1. wet-etch step in which liquid water breaks the Si(OH)F-Si bond on a Si(100)-like edge of the H-capped Si10 cage, pure water, 3 explicit water molecules added, direct reaction, no adduct formed: LC-ωPBE-D3(BJ)/SMD//B3LYP-D4 (remark: this method missed its lab check) Gibbs energy of the reactant complex relative to the separated reactants (25 °C) 5.9 kJ/mol, Gibbs energy of the first transition state relative to the separated reactants (Si-O forms, Si-Si breaks and 2 H transfers, 25 °C) 89.3 kJ/mol, Gibbs energy of the intermediate relative to the separated reactants (with the bond broken and a new group on the center, 25 °C) 71.1 kJ/mol, Gibbs energy of the second transition state relative to the separated reactants (2 H transfers, 25 °C) 68.5 kJ/mol, Gibbs energy of the product complex relative to the separated reactants (25 °C) -72.5 kJ/mol
2. CHNH adsorbed on the Al/Rh termination of RhAl(110): rev-vdW-DF2 (remark: this method missed its lab check) formation energy (against CH4(g), NH3(g) and H2(g)) 1.26 eV
3. splitting of cyclo[CH(SiH3)CHCHCHCH] into cyclo[CH(SiH2)CHCHCHCH] and atomic hydrogen on silicon-terminated PtSi(011) (all species adsorbed, axes b < a < c): rev-vdW-DF2 (remark: not checked against measurements) reaction energy (each species adsorbed separately) -0.92 eV
4. a-Al2O3 with a surface OH coverage of 7.2 per nm², full inhibitor layer of (3-aminopropyl)triethoxysilane (bound by APTES + OH* → SiC9H22NO3* + H2O), 2.7 molecules per nm² in a 1.11 nm² surface cell: r²SCAN+rVV10 (remark: another form of the layer is likelier; one patch of a glass that a learned potential made; some protons have moved; the full layer is unfavourable at 200 °C and 100 Pa; the slab has a lower form) highest occupied level of the slab (relative to vacuum) -4.42 eV, lowest unoccupied level of the slab (relative to vacuum) -1.10 eV
5. RuCl3 adsorbed on Ru(0001): detailed balance with unit sticking on optB88-vdW//rev-vdW-DF2 (remark: the same calculation in rev-vdW-DF2 missed its lab check on binding energies; some starts fell apart, so it may be short-lived) log10 of the desorption rate constant in s⁻¹ (200 °C) -36.1, log10 of the desorption rate constant in s⁻¹ (300 °C) -26.7, log10 of the desorption rate constant in s⁻¹ (400 °C) -20.2
6. wurtzite-type AlN with magnesium substituted on 8.33% and titanium on 8.33% of the cation sites, cell and ions relaxed to zero stress, one Al40Mg4Ti4N48 SQS cell, single ferroelectric domain: r²SCAN+rVV10 (remark: this method missed its lab check) piezoelectric constant d33 8.1 pm/V, piezoelectric constant d31 -3.0 pm/V, piezoelectric constant d15 -2.4 pm/V, piezoelectric constant d33,f of a clamped film (along c) 5.88 pm/V
7. the aqueous cleavage of the Si-O bond of Si(OH)2F-OH by HF with H3O⁺, 3 further explicit waters, etchant at 1 mol/L, its parts already together, associative path: ωB97M-V/SMD//B3LYP-D4 (remark: this method missed its lab check; the change with temperature is unreliable) Gibbs energy barrier at 80 °C (largest rise from the reactants or any minimum reached first) 57.0 kJ/mol, log10 of the Eyring rate per bond in s⁻¹ (80 °C, 1 mol/L of preassociated etchant) 4.4
8. clean Mo(110), band of the symmetric C-H stretch of CH3 bonded to C (one mode per cell) at the reacting site after the step EtSH → SEt* + H* (EtSH dissociates at a bond to H), 1.1 nm² supercell: PBEsol (remark: the product may have lower forms) mean length of the stretching bonds 1.103 Å
9. isolated neutral Si–Sn diatomic system, state: lowest found, energy reference: free atoms: scalar-relativistic PBE0 (remark: not checked against measurements) interaction energy (0.7 Å apart) 472.0 eV, interaction energy (0.8 Å apart) 286.6 eV, interaction energy (0.9 Å apart) 175.4 eV, interaction energy (1 Å apart) 110.2 eV, interaction energy (1.1 Å apart) 71.11 eV, interaction energy (1.2 Å apart) 46.79 eV
10. OH-terminated amorphous Ta2O5 (4.7 OH nm⁻²), band of the O-H stretch of OH bonded to two Ta (the lower in wavenumber of 2 such; one mode per cell), 1.3 nm² supercell: rev-vdW-DF2 (remark: one small patch, and a learned potential made the glass) mean length of the stretching bonds 0.977 Å
11. HCl adsorbed on the fluorinated wurtzite ZnO(10-10) surface with a surface F density of 11.9 nm⁻², 0.75 intact molecules per nm²: ωB97M-V//r²SCAN+rVV10 (remark: not checked against measurements; the surface is metastable, as it has a lower form; at best metastable, as a reacted form is lower in r2SCAN+rVV10) adsorption energy (negative if bound) -0.38 eV
12. Te-substituted rutile TiO2 (1 Te_Ti per 16-f.u. cell), stress-free, space group Cm, the ideal rutile cell's axes a ≤ b: PBEsol (remark: not checked against measurements; functionals disagree on how polar it is; the cell is polar, so this may be a frozen ferroelectric's response; undoped rutile TiO2 comes out much too soft; includes local shifts around the defects) ionic polarization from formal charges 9.0 μC/cm²
13. HfO2 (amorphous) on WS2 (monolayer), O atom (bonded to 2 Hf at 1.97 to 1.98 Å with an angle of 133°; 2.2 Å into the amorphous HfO2 from the interface) in a stack: HSE06 on HSE06+D3(BJ) geometries (remark: one small model of the interface) intrinsic-atomic-orbital (IAO) charge of O (ground state) -0.75 e
14. Cl-atom loss on electron ionization of gaseous IrCl3Br (products: IrCl2Br⁺ + Cl + 2 e⁻): PBE0-D3(BJ)//ωB97X-D3(BJ) (remark: not checked against measurements; a ground state's spin is unsure) thermochemical threshold energy at 0 K 11.66 eV
15. gas-phase dissociative electron attachment e⁻ + MoOCl(NEtMe) → MoOCl⁻ + NEtMe: PBE0-D3(BJ)//ωB97X-D3(BJ) (remark: not checked against measurements; a ground state's spin is unsure) thermochemical threshold energy at 0 K 2.01 eV
16. amorphous indium-zinc oxide (1:5 In:Zn), O atom (bonded to 4 Zn; 3.90 Å from the defect) at interstitial H (charge +1; as a hydroxyl; nearest metals Zn at 2.5 Å, Zn at 2.5 Å, Zn at 2.6 Å, Zn at 2.7 Å and Zn at 2.8 Å): HSE06 on r²SCAN geometries (remark: such values missed their lab check; a learned potential made the glass; includes a lasting rearrangement of the glass) quadrupole coupling C_Q of ¹⁷O 1.54 MHz
17. gas-phase reaction BCl3(PH3) → BCl3 + PH3: PBE0-D3(BJ) B-P distance to the leaving ligand in the reactant 1.991 Å, total Wiberg-Mayer bond order to the leaving ligand 0.84, relaxed force constant of the bond that breaks 131 N/m, Bader charge on the leaving ligand in the reactant 0.21 e, electronic dissociation energy to unrelaxed fragments 148 kJ/mol
18. β-Si3N4 (P63/m), As on N's site, on the N site with 3 Si neighbours at a mean 1.74 Å, net spin 0 μB at charge 0 and 1 μB at charge -1: HISS (remark: one charge is never the lowest (negative U); this method missed its lab check) transition level above valence band (0/-1) 5.85 eV, transition level below conduction band (0/-1) 0.78 eV
19. Si0.5Ge0.5(100)-2×1 capped with one H per dimer atom, etch step H2O2(g) → H2O (near the surface, with no covalent bond to it) + O (on its neighbour Si and the site's own Ge), with the surface's Si-Ge (the named bond) parted (the first reaction of H2O2 near the Ge-Si dimer bond of (*Ge)2(*SiH)GeH), surface unit cell of 1.22 nm²: transition-state theory on r²SCAN+rVV10 (remark: this method missed its lab check on barriers; another bond may react more easily; one random arrangement of the alloy) log10 of the rate of crossing the barrier in s⁻¹ (from the gas at 1 Torr, per free site, 25 °C) -5.6, log10 of the rate of crossing the barrier in s⁻¹ (from the gas at 1 Torr, per free site, 250 °C) -2.2, log10 of the rate of crossing the barrier in s⁻¹ (from the gas at 1 Torr, per free site, 600 °C) -0.1, log10 of the rate constant of crossing the barrier in s⁻¹ (from the adsorbed state, 25 °C) 0.4, log10 of the rate constant of crossing the barrier in s⁻¹ (from the adsorbed state, 250 °C) 5.3, log10 of the rate constant of crossing the barrier in s⁻¹ (from the adsorbed state, 600 °C) 7.9
20. solid Ta(C5H15N2Si)2(C6F5N)Cl (C5H15N2Si has SMILES CN(C)[N-][Si](C)(C)C, C6F5N has SMILES [N-2]c1c(F)c(F)c(F)c(F)c1F), 4 formula units per primitive cell of the P21/c molecular crystal: r²SCAN+rVV10//rev-vdW-DF2 (remark: the same calculation in rev-vdW-DF2 missed its lab check on differences between like compounds) static sublimation energy (no vibrations) 156.9 kJ/mol, sublimation enthalpy at 298 K (estimated as the static energy minus 2RT) 152.0 kJ/mol
21. isolated slab with 8 metal-atom layers built from bulk ferroelectric Pca21 HfO2 in the (101) orientation, polar along c, each face carrying 1 NH in place of 1 O per 36 Å²: PBEsol on r²SCAN+rVV10 geometries (remark: not checked against measurements) energy of the crystal that it was cut from relative to the bulk monoclinic (P21/c) phase 60.0 meV per cation
22. Cl⁻ formation from gaseous TiF2Cl2 by electron-induced ion-pair dissociation, leaving TiF2Cl⁺: CCSD(T)//ωB97X-D3(BJ) (remark: not checked against measurements; some of this molecule's thresholds have a large triples correction) thermochemical threshold energy at 0 K 9.72 eV
23. 4H-SiC (P63mc), Ta on C's site, on the 2a site with 4 Si neighbours at a mean 1.89 Å: r2SCAN (remark: the spin is unsure) unpaired electrons (charge +2) 1, unpaired electrons (charge +1) 0.0, unpaired electrons (charge 0) 1, unpaired electrons (charge -1) 0.0, local moment on the Ta atom (charge +2, in its PAW sphere) 0.54 μB
24. Si4O5N2 glass, one N2 molecule: transition-state theory on r²SCAN on r²SCAN+rVV10 geometries (remark: not checked against measurements; a learned potential made the glass; uncertain by an order of magnitude or more; a real film may be far more permeable) log10 of the permeability in mol/(m s Pa) (dilute gas, 25 °C, median over 5 cells) -50.3, log10 of the permeability in mol/(m s Pa) (dilute gas, 200 °C, median over 5 cells) -37.3, log10 of the permeability in mol/(m s Pa) (dilute gas, 400 °C, median over 5 cells) -30.7, log10 of the permeability in mol/(m s Pa) (dilute gas, 900 °C, median over 5 cells) -23.8
25. orthorhombic Lu2Ni2Al (Immm), r2SCAN-optimized geometry with lattice parameters a < b < c: LAK + Boltzmann transport with a constant mean free path (remark: the same calculation in r2SCAN missed its lab check; so anisotropic that a polycrystal's value can lie far from the mean) ordinary weak-field Hall coefficient at 295 K (negative if electron-like) (field along a) -5.10 ×10⁻¹⁰ m³/C, ordinary weak-field Hall coefficient at 295 K (negative if electron-like) (field along b) 2.12 ×10⁻¹⁰ m³/C, ordinary weak-field Hall coefficient at 295 K (negative if electron-like) (field along c) 1.52 ×10⁻¹⁰ m³/C, ordinary weak-field Hall coefficient at 295 K (negative if electron-like) (averaged over directions) -0.488 ×10⁻¹⁰ m³/C
26. InGaZnO4 (R3m) with Ti on 11.1% of the Zn sites (1.4×10²¹ cm⁻³), crystal with Ga and Zn in separate layers, periodic array of neutral dopants, at the undoped r2SCAN lattice, no spin-orbit coupling: LAK on r²SCAN geometries (remark: not checked against measurements) dopant scattering potential for electrons (rms matrix element times cell volume, between states 0.73 Å⁻¹ apart and 1.51 eV from the band edge) 16 eV Å³
27. dissociation of adsorbed Sc(C2H5)Cl2 into adsorbed Sc(C2H4)Cl2 and H on the Al/Sc-terminated Al3Sc(111) surface: rev-vdW-DF2 (remark: this method puts whole depositions too far uphill) reaction energy (each species adsorbed separately) 0.16 eV
28. H⁻ formation from gaseous GeHF2Cl by electron-induced ion-pair dissociation, leaving GeF2Cl⁺: r²SCAN-D4//ωB97X-D3(BJ) (remark: not checked against measurements) thermochemical threshold energy at 0 K 12.18 eV
29. copper substituting for tungsten at the (211) twin boundary in C11b WSi2, A = 0.85 nm² per solute: RPBE (remark: not checked against measurements) Rice-Wang change in the work of separation per solute atom (negative if embrittling) (solute at its most stable site on either fracture surface) -1.61 eV
30. amorphous SiO2 after drying, with exposed, strained Si and a free OH coverage of 1.4 per nm², reaction PCl3 → PCl2* + Cl* (opening one of the surface's Si-O bonds), 1.45 nm² surface unit cell: r²SCAN+rVV10 (remark: this method missed its lab check on barriers; one patch of a glass that a learned potential made; the slab has a lower form) activation barrier (from the adsorbed state) 0.43 eV, transition-state energy (relative to the separated reactants) -0.16 eV
31. Mo2/(OH + H)/Si(100)-(2×1) (one pair on each dimer, all OH on the same side of the row), most stable structure found, including reactions with the surface: r²SCAN+rVV10 (remark: this method missed its lab check; an atom lies within the surface; includes the cost of raising sunken adatoms to the surface; it reacts with the surface, and a lower structure may well be missing) binding energy per atom against isolated adatoms (positive if bound) 0.50 eV
32. amorphous indium-zinc oxide (2:1 In:Zn), In atom (bonded to 5 O; to 6 O without the defect; 2.66 Å from the defect) at an O vacancy (charge +2; the missing O was bonded to 1 In and 3 Zn; nearest metals Zn at 2.0 Å, Zn at 2.0 Å, Zn at 2.3 Å, In at 2.7 Å and In at 3.3 Å): r2SCAN (remark: not checked against measurements; a learned potential made the glass; without the cell's charged background, about 0.2 eV higher per unit of positive charge; with the core hole its sign may differ) initial-state In 1s binding-energy shift (relative to its element's mean in the defect-free film) 0.01 eV, initial-state In 1s binding-energy shift (relative to the same atom without the defect) 0.41 eV